Computed values

(21-34) twin boundary in Mg-type Hf by DFT-r2SCAN (remark: not checked against measurements) -> work of separation of the interface 3.34 J/m2
the Σ5 (110)/(7-10)[001] asymmetric tilt grain boundary in bcc Fe by DFT-PBEsol (remark: not checked against measurements; the boundary has opposed moments; the cleaved cell has opposed moments) -> work of separation of the interface 4.07 J/m2